{"compound": "Ca2ZrSnO6", "space_group": "R3", "system": "electrons", "method": "HSE06+SOC", "Seebeck coefficient α for a doping density of 1e+18/cm³ at 300 K [μV K⁻¹]": -554, "Seebeck coefficient α for a doping density of 1e+19/cm³ at 300 K [μV K⁻¹]": -357, "Seebeck coefficient α for a doping density of 1e+20/cm³ at 300 K [μV K⁻¹]": -174, "Seebeck coefficient α for a doping density of 1e+21/cm³ at 300 K [μV K⁻¹]": -55}
{"compound": "CsAuCl₄ (cesium tetrachloroaurate(III))", "space_group": "C2/c", "system": "conduction electrons", "method": "HSE06+SOC", "Seebeck coefficient α for a doping density of 1e+18/cm³ at 300 K [μV K⁻¹]": -689, "Seebeck coefficient α for a doping density of 1e+19/cm³ at 300 K [μV K⁻¹]": -491, "Seebeck coefficient α for a doping density of 1e+20/cm³ at 300 K [μV K⁻¹]": -293, "Seebeck coefficient α for a doping density of 1e+21/cm³ at 300 K [μV K⁻¹]": -98}